Rb2Ag2ThS4 (space group C2/m) by r²SCAN -> average of the 11 shortest interatomic distances from the Rb site 3.601 Å